{"compound": "Bi₄SiSe₇", "space_group": "#164", "method": "r2SCAN+rVV10", "energy above the convex hull [meV atom⁻¹]": 112, "cohesive energy per atom [eV per atom]": 3.16, "calculated density [g/cm3]": 7.11, "DFT+SOC formation energy [eV per atom]": -0.249}
{"compound": "HgCr₂O₄", "space_group": "#227", "method": "r2SCAN+U and HSE06", "static dielectric constant κ": 12.3}
{"compound": "MgS", "space_group": "#160", "method": "r²SCAN", "highest linear electro-optical (Pockels) coefficient [pm/V]": 0.92, "maximum n³r [pm/V]": 6.74, "largest electro-optic n³r normalised to the permittivity along the field [pm/V]": 1.04}
{"compound": "Y₂Ge₂O₇", "space_group": "#96", "system": "valence-band holes", "method": "r2SCAN with spin–orbit coupling", "remark": "The holes are so heavy that they may hop rather than move in bands, which the calculation assumes", "900 K Seebeck coefficient when doped to 1e+18 carriers per cubic centimeter [uV/K]": 889, "900 K Seebeck coefficient when doped to 1e+19 carriers per cubic centimeter [uV/K]": 691, "900 K Seebeck coefficient when doped to 1e+20 carriers per cubic centimeter [uV/K]": 493, "900 K Seebeck coefficient when doped to 1e+21 carriers per cubic centimeter [uV/K]": 295}
{"compound": "KMgSb", "space_group": "#129", "method": "r2SCAN+rVV10 and r2SCAN", "effective longitudinal optical phonon frequency [meV]": 23}
{"compound": "Mg2C3", "space_group": "Pnnm", "system": "C 1s core level", "method": "HSE06", "core-level binding energy referenced to the VBM [eV]": 282.38}
{"compound": "AlVSbO₆", "space_group": "#102", "method": "r2SCAN+U and HSE06", "elastic stiffness C11 [GPa]": 326, "elastic stiffness C12 [GPa]": 191, "elastic stiffness C13 [GPa]": 158, "elastic stiffness C33 [GPa]": 488, "elastic stiffness C44 [GPa]": 147, "elastic stiffness C66 [GPa]": 236}
{"compound": "V₂O₃", "space_group": "#2", "method": "r2SCAN+U and HSE06", "electronic part of the relative permittivity (ε_el)": 5.19, "lattice contribution to the static dielectric constant": 7.71, "index of refraction": 2.28, "refractive index anisotropy (Δn)": 0.216, "sub-bandgap reflectance": 0.152, "electronic polarizability [Å³ per formula unit]": 7.44}
{"compound": "MnFe₂Co₃", "space_group": "#123", "method": "r²SCAN", "root-mean-square displacement of Mn along one axis at 298 K [Å]": 0.058, "root-mean-square displacement of Fe along one axis at 298 K [Å]": 0.057, "root-mean-square displacement of Co along one axis at 298 K [Å]": 0.057}
{"compound": "Sc3S2", "space_group": "R-3m", "method": "r²SCAN", "volume [Å^3/atom]": 19.6}
{"compound": "SrMnPtO6", "space_group": "P312", "system": "at 300 K", "method": "r²SCAN", "third- to second-order force ratio F_3/F_2 in percent at classical thermal displacements": 15, "percent 4-phonon contribution to τ⁻¹ of heat-carrying phonons": 6, "wave-like tunneling share of κ_L in percent": 3}
{"compound": "TlYS₂", "space_group": "#166", "method": "r2SCAN+rVV10", "nearest-neighbour bond length d(Y–S) [Å]": 2.75, "nearest-neighbour bond length d(Tl–S) [Å]": 3.21}